Simulation summary

amorphous InGaZnO4 surface with OH at an areal density of 6.9 nm⁻², N atom (bonded to 2 C and Hf, and to Ga of the surface) of intact adsorbed HfCp(NMe2)3, θ = 0.86 nm⁻²
functional: r²SCAN on r²SCAN+rVV10 geometries
remark: one small patch, and a learned potential made the glass; the surface is metastable, as it has a lower form
Bader charge on N in the ground state: -1.27 e
q_Bader(N) with the core hole (hole charge included): -1.20 e
Bader electrons gained by the adsorbate upon core-hole creation (overestimates the charge transfer): 0.23

beta-Si3N4, Zr(Si), net charge 0 e
functional: DFT-r2SCAN
average net Bader charge of 4 nitrogen atoms at a distance of 2.0 Å from the defect centre: -2.13 e
N Bader charge (one atom, 2.8 Å from the defect center): -2.31 e
average net Bader charge of 3 silicon atoms at a distance of 3.0 Å from the defect centre: 3.09 e
average net Bader charge of 2 silicon atoms at a distance of 3.1 Å from the defect centre: 3.08 e
N Bader charge (one atom, 3.2 Å from the defect center): -2.31 e
average net Bader charge of 3 silicon atoms at a distance of 3.2 Å from the defect centre: 3.09 e